First-principles data

hybrid DFT (HSE06) predicts that MnFeZn4 (Immm) (strained +3.38% in shear between [100] and [001]) has a total magnetic moment per atom of 1.07 Bohr magnetons per atom.
DFT (r2SCAN) predicts that Pt5Ni7 (Pmmm) has a total magnetic moment per atom of 0.65 Bohr magnetons per atom.
hybrid DFT (HSE06) gives Ti2Mn2Co2GaAl (P-4m2) a total magnetic moment per atom of 1.22 Bohr magnetons per atom.
hybrid DFT (HSE06) predicts that KGdO2 (R-3m) has a total magnetic moment per atom of 1.75 Bohr magnetons per atom.
DFT (PBEsol) predicts that USb2 (P4/nmm) ([100] axis strained uniaxially by +0.5%) has a total magnetic moment per atom of 0.00 Bohr magnetons per atom.
DFT (r2SCAN) predicts that LaFe (Cmcm) has a total magnetic moment per atom of 0.79 Bohr magnetons per atom.
hybrid DFT (HSE06) predicts that HfFeH (Pmma) has a total magnetic moment per atom of 0.33 Bohr magnetons per atom.
hybrid DFT (HSE06) predicts that Sc6Ru4FeCo (P4/mmm) has a total magnetic moment per atom of 0.27 Bohr magnetons per atom.
DFT (r2SCAN) predicts that SrCoGaO6 (P312) (keeping the SrIrGaO6 lattice) has a total magnetic moment per atom of 0.44 Bohr magnetons per atom.
optB88-vdW+SOC gives L12 Fe3Ga (+2% strain along the [110] axis, no transverse cell relaxation) a total magnetic moment per atom of 1.73 Bohr magnetons per atom.
PBEsol+SOC gives MgLa2CoO6 (R-3) (+1.6% uniaxial strain along [0001], other dimensions held) a total magnetic moment per atom of 0.10 Bohr magnetons per atom.
DFT (PBEsol) gives Sc2CoSn (P4/mmm) (remark: doubtful) a total magnetic moment per atom of 0.14 Bohr magnetons per atom.
DFT (PBEsol) predicts that Co6CuNi5 (Immm) has a total magnetic moment per atom of 1.09 Bohr magnetons per atom.
DFT (r2SCAN) gives wolframite-type NiMoO4 (P2/c) (-2% biaxial strain in the (001) plane) a total magnetic moment per atom of 0.33 Bohr magnetons per atom.
DFT (r2SCAN) gives Nb2Fe3Ni (R-3m) (spins parallel) a total magnetic moment per atom of 0.61 Bohr magnetons per atom.
HSE12s gives MnBPb (P21/m) (spins up-up-down-down) a total magnetic moment per atom of 0.00 Bohr magnetons per atom.
DFT (r2SCAN) predicts that PdMnO2 (R-3m) has a total magnetic moment per atom of 0.96 Bohr magnetons per atom.
hybrid DFT (HSE06) predicts that CdMoF6 (R-3) (keeping the ZnMoF6 lattice) has a total magnetic moment per atom of 0.25 Bohr magnetons per atom.
r2SCAN+rVV10 predicts that Mn2SbN (P-6m2) (remark: not the ground state) has a total magnetic moment per atom of 1.96 Bohr magnetons per atom.
optB88-vdW predicts that V2ReS4Se2 (P3m1) has a total magnetic moment per atom of 0.17 Bohr magnetons per atom.
TASK predicts that Mn2Ir3Ge (P63/mmc) (remark: not the ground state) has a total magnetic moment per atom of 1.50 Bohr magnetons per atom.
Experimentally, FeNi4 (fcc, Fm-3m) has a saturation moment per atom of 1 μB (0 K). hybrid DFT (HSE06) predicts that FeNi4 (I4/m) has a total magnetic moment per atom of 1.25 Bohr magnetons per atom.
mBEEF predicts that TiCo5 (F-43m) (remark: doubtful) has a total magnetic moment per atom of 1.16 Bohr magnetons per atom.
DFT (PBEsol) predicts that Sc2RuRhCo4C2 (I4/mmm) has a total magnetic moment per atom of 0.07 Bohr magnetons per atom.
r2SCAN+D3(BJ) predicts that VO2 (Fmm2) has a total magnetic moment per atom of 0.27 Bohr magnetons per atom.
WC predicts that BaCo2Pb2 (I4/mmm) has a total magnetic moment per atom of 0.23 Bohr magnetons per atom.
DFT (r2SCAN) gives Mn2Co4AlSn (R-3m) (keeping the Mn2Co4AlGe lattice) a total magnetic moment per atom of 1.14 Bohr magnetons per atom.
DFT (r2SCAN) gives MnNF (Pmn21) (at 8 GPa) a total magnetic moment per atom of 0.00 Bohr magnetons per atom.
DFT (r2SCAN) predicts that Fe2NiRhGe8 (Immm) has a total magnetic moment per atom of 0.14 Bohr magnetons per atom.
DFT (r2SCAN) gives Fe13Ge3 (Pm-3m) a total magnetic moment per atom of 1.94 Bohr magnetons per atom.
DFT (r2SCAN) predicts that Ag2Cr2SnS6 (C2/m) (33% unlike-species pairs, C2/m ordering) has a total magnetic moment per atom of 0.54 Bohr magnetons per atom.
DFT (PBEsol) gives BaLaFeTiO6 (I-4) (remark: not the ground state) a total magnetic moment per atom of 0.50 Bohr magnetons per atom.